First-principles data

r²SCAN+rVV10 predicts that a free-standing (100) slab of nonpolar orthorhombic (Pbcn) Hf₀.₅Zr₀.₅O₂ with 5 cation layers (indexing cell: 4.9 × 5.7 × 5.2 Å, cation order: alternating Hf/Zr planes, adsorbates: none) (remark: not checked against measurements; the k-mesh can miss a band edge) has an ionisation energy (mean of both faces) of 7.58 eV, an E_vac − E_CBM averaged over both faces of 3.05 eV and a computed bandgap energy (counting any surface states) of 4.54 eV.